Formula & Space group & Theory & Remark & Total magnetic moment per atom [μ_B/atom] \\
\hline
rhombohedral Bi$_8$Te$_3$ (bismuth telluride) & R$\bar{3}$m & r²SCAN+rVV10 & - & 0.00 \\
triclinic Ge$_4$TeS$_3$ & P$\bar{1}$ & r²SCAN+D4 & - & 0.00 \\
cubic Hf$_3$Cu$_3$N (hafnium copper nitride) & Fd$\bar{3}$m & r2SCAN & - & 0.00 \\
tetragonal LaPr$_3$Co$_8$P$_8$ (lanthanum praseodymium cobalt phosphide) & P4/mmm & r2SCAN & 4f moments left out; the magnetic order is undecided & 0.33 \\
TmHfN2 & P4/mmm & r2SCAN & 4f moments left out & 0.00 \\
orthorhombic intermetallic LaNi$_2$Al$_5$ & Immm & r2SCAN & - & 0.00 \\
triclinic NiHf$_{15}$O$_{32}$ (nickel hafnium oxide) & P1 & r2SCAN & - & 0.00 \\
orthorhombic Hg$_4$TeSe$_3$ & Pmn2$_1$ & r²SCAN+rVV10 & - & 0.00 \\
orthorhombic MgCd$_2$O$_3$ (magnesium cadmium oxide) & Cmc2$_1$ & HSE06 & - & 0.00 \\
rhombohedral FeTiSn(PO$_4$)$_3$ & R3c & r²SCAN+U & - & 0.00 \\
orthorhombic GaAlAsP & I2$_1$2$_1$2$_1$ & r²SCAN+rVV10 & - & 0.00 \\
hexagonal titanium diboride & - & r2SCAN & - & 0.00 \\
KNaSmTaO5 & P4/nmm & r2SCAN & 4f moments left out & 0.00 \\
normal spinel Mg2SnO4 & Fd-3m & r²SCAN+U & - & 0.00 \\
triclinic In$_{17}$Mo$_3$SbO$_{36}$ & P1 & HSE06 & - & 0.00 \\
hexagonal intermetallic LiAuAl & P$\bar{6}$m2 & r2SCAN & - & 0.00 \\